{"formula": "Cd3 Mg1 Te4", "sg": "No. 25", "case": "Hg incorporated on the Cd sublattice (Hg_Cd) (site 1 of 2), 1 out of 12", "xc": "DFT-LDA", "remark": "doubtful: it includes the strain energy of another functional's geometry", "energy of substitution [eV]": 0.5}
{"formula": "Cu2 F8 Ti1", "sg": "No. 164", "xc": "r2SCAN meta-GGA", "V/N [Å³/atom]": 12}